Simulation summary

Crystal; Symmetry; System; Functional; Cell volume per atom [Å³ per atom]
cobalt nickel boride (CoNiB2); P4/mmm; -; GGA-PBE; 7.8
ZrSe2 (zirconium diselenide); P-3m1; uniaxially strained by +1% along [1-100]; PBE+D3(BJ); 24.4